SiHI3 adsorbed on NiSi(111) exposing both Ni and Si atoms by optB88-vdW//rev-vdW-DF2 (remark: the same calculation in rev-vdW-DF2 missed its lab check) -> adsorption energy (negative if bound) -0.86 eV, formation energy (against HI(g), SiH4(g) and H2(g)) -2.93 eV
CH3NCH(ads) → CH2NCH(ads) + H(ads) on Si-terminated CoSi2(111) by RPBE//rev-vdW-DF2 (remark: not checked against measurements) -> reaction energy (each species adsorbed separately) 0.88 eV
bare Ru(0001), intact adsorbed NH3, coverage 0.99 per nm² by r2SCAN on r2SCAN+rVV10 geometries -> work function with the adsorbate 4.22 eV
reaction Mo((CH3)3CN)2Cl2(g) + 1/3 O3(g) → Mo(s) + 2 CH3C(CH3)NH(g) + 1/2 C2H4(g) + CO(g) + 2 HCl(g) by RPBE//rev-vdW-DF2 (remark: this method missed its lab check, putting depositions too far uphill) -> electronic reaction energy 1.20 eV, reaction free energy with each gas at 1 bar (200 °C) -2.29 eV, reaction free energy with each gas at 1 bar (300 °C) -2.94 eV, reaction free energy with each gas at 1 bar (400 °C) -3.58 eV
Si dangling bond (backed by two Si and one O) near the interface of SiO2 on Si(001) (model 3), 0.7 Å into the Si from interface 2, total charge +1, reaction: Si-H → bare Si + H in a nearby bond by HSE06 + transition-state theory with a kT/h prefactor (remark: one path at one site in one model; this method missed its lab check) -> log10 of the zero-point-corrected reverse rate per second (at 125 °C) 4.2, log10 of the zero-point-corrected reverse rate per second (at 400 °C) 8.0
InGaZnO4 (P2/m), vacancy of Zn, Ga and Zn ordered in rows, charge -1, spin 1/2, about Cs symmetry, nucleus: In with 6 O at 2.13 to 2.23 Å, 2.21 Å from the atom with the most spin, mean of 2 alike by HSE06 (remark: this charge is never the stable one; the isotropic part lacks core polarization) -> isotropic ¹¹⁵In hyperfine coupling a -172 MHz, axial ¹¹⁵In hyperfine coupling b (A∥ = a + 2b) 1.31 MHz
superlattice of alternating rutile TiO2 and GeO2 layers in the (101) orientation, alternating 2 and 1 cation planes, relaxed to zero stress, space group P21/c, ideal rutile axes, single-domain response at constant strain and 0 K by LDA (remark: the same calculation in r2SCAN+rVV10 missed its lab check; undoped rutile TiO2 comes out much too soft) -> permittivity between fields of ±1 MV/cm (normal to the layers) 34.8, polarization induced by 1 MV/cm (normal to the layers) 2.99 μC/cm², energy density stored at 1 MV/cm (normal to the layers) 1.50 J/cm³
a-In-Ga-O (cation ratio In:Ga = 1:5), O atom (neighbours Ga at 1.87 Å (which has 4 O), Ga at 1.87 Å (5 O), Ga at 1.99 Å (4 O); 2.54 Å from the defect) at interstitial H (charge -1; as H on metal; nearest metals Ga at 1.6 Å, In at 2.5 Å, Ga at 3.0 Å, Ga at 3.2 Å and Ga at 3.5 Å) by LAK on r2SCAN geometries (remark: such values missed their lab check; a learned potential made the glass; usually not the lowest form at this charge) -> quadrupole coupling C_Q of ¹⁷O 5.31 MHz, field-gradient asymmetry η 0.17
amorphous HfO2 between TiN(001) electrodes with 5.2 more O per nm², Cl on N's site (in the electrode's outer plane; nearest its centre are Cl at 0.0 Å, Ti at 2.4 Å and Ti at 2.4 Å) in a stack by PBEsol on r2SCAN geometries (remark: atoms' shifts narrowly missed their lab check; one small model of the interface; the stack has a lower, rebuilt form; includes a wider rearrangement of the stack; atoms move off their sites) -> initial-state N 1s binding-energy shift caused by the defect (mean over 2 atoms 3.1 Å from the defect's centre, the higher in value of 2 sorts there) 0.08 eV, initial-state N 1s binding-energy shift caused by the defect (one atom 3.2 Å from the defect's centre, the lower in value of 2 sorts there) 0.04 eV, initial-state N 1s binding-energy shift caused by the defect (one atom 3.2 Å from the defect's centre, the higher in value of 2 sorts there) 0.17 eV
dissociation step O2(a) → 2 O(a) over Rh(111) with a Cp ligand density of 1.9 nm⁻², 1.57 nm² of surface per periodic cell by RPBE//rev-vdW-DF2 -> activation barrier from the adsorbed reactant 0.09 eV, reverse activation barrier from the separately adsorbed products 2.46 eV
the gas-phase reaction Ti(tBu)(OMe)3 → TiH(OMe)3 + Me2C=CH2 by ωB97M-V//PBE0-D3(BJ) (remark: not checked against measurements) -> activation enthalpy at 298 K (one step) 154.6 kJ/mol, Gibbs energy of activation at 298 K and 1 bar (one step) 157 kJ/mol, Gibbs energy of activation at 500 K and 1 bar (one step) 158 kJ/mol, Gibbs energy of activation at 700 K and 1 bar (one step) 157 kJ/mol
V2AlC (P63/mmc), Cu migration by the vacancy mechanism, on Al's site, paired with a vacancy of Al by RPBE on r2SCAN geometries (remark: the same calculation in r2SCAN missed its lab check; diffusion in real samples may be far faster) -> activation energy of diffusion with equilibrium vacancies (against bulk Al) 3.54 eV
the gas-phase dissociative electron attachment e⁻ + InMe2(dmae) → InMe2⁻ + dmae, dmae: 2-dimethylaminoethoxo by r2SCAN-D4//ωB97X-D3(BJ) (remark: not checked against measurements) -> thermochemical threshold energy at 0 K 2.47 eV
gaseous Hf(NMe2)(OMe), name: (dimethylamido)(methoxo)hafnium by CCSD(T)//ωB97X-D3(BJ) (remark: not checked against measurements; more diffuse functions might bind the anion more) -> adiabatic electron affinity 0.05 eV, anion vertical detachment energy 0.19 eV
gas-phase electron-impact dissociative ionization Ru(allyl) + e⁻ → allyl⁺ + Ru + 2e⁻ by r2SCAN-D4//ωB97X-D3(BJ) (remark: not checked against measurements; an atom's spin-orbit lowering may be too small) -> thermochemical threshold energy at 0 K 10.96 eV
Nd-substituted anatase TiO2 with 2 Nd on the Ti sublattice and 1 vacancy on the O sublattice per 12 f.u., most stable configuration found, fully relaxed cell, P1 symmetry, ideal anatase axes with a ≤ b by LDA (remark: not checked against measurements; the anatase cell is partly reconstructed; includes local shifts around the defects) -> mean polar displacement of Ti along a 0.033 Å, mean polar displacement of Ti along b 0.023 Å, mean polar displacement of Ti along c 0.009 Å, ionic polarization from formal charges 12.1 μC/cm²